First-principles data

NiSi in Pnma, unsupported (100) film with a thickness of 1.28 nm, made, slab of 20 atomic layers cleaved to leave Si 0.87 Å above the underlying Ni plane on each face, upper face carrying an ordered array of 5.4 O adatoms per nm²
functional: RPBE on rescaled r²SCAN geometries
electronic density of states D(EF) per atom of the conducting material: 0.339 states/(eV atom)